Simulation summary

Task: estimate the harmonic transition-state theory on r²SCAN+rVV10//rev-vdW-DF2 result for the reaction Ru(CH2CHCHCH2)(PhEt)* → Ru(cyclo[C(CH2CH2)CHCHCHCHCH])(CH2CHCHCH2)* + H* on Ru(10-15) precovered with 5.9 CO per nm² (1.69 nm² cell, PhEt: ethylbenzene) (remark: the same calculation in rev-vdW-DF2 missed its lab check on clean surfaces' barriers; an adsorbed state may be short-lived; may be too fast, as any rise to the separated fragments isn't counted).
Answer: decadic logarithm of the forward rate coefficient in s⁻¹ at 200 °C 1.8, decadic logarithm of the forward rate coefficient in s⁻¹ at 300 °C 3.5 and decadic logarithm of the forward rate coefficient in s⁻¹ at 400 °C 4.7

Q: What does harmonic transition-state theory on RPBE//rev-vdW-DF2 give for Ir(CH2CHCH2)3(a) → Ir(CH2CHCH2)2(a) + CH2CHCH2(a) on hydrogen-precovered iridium (211) at 5.5 H nm⁻² (1.82 nm² cell) (remark: may be too fast, as any rise to the separated fragments isn't counted)?
A: The decadic logarithm of the forward rate coefficient in s⁻¹ at 200 °C is 11.3, the decadic logarithm of the forward rate coefficient in s⁻¹ at 300 °C is 11.6 and the decadic logarithm of the forward rate coefficient in s⁻¹ at 400 °C is 11.8.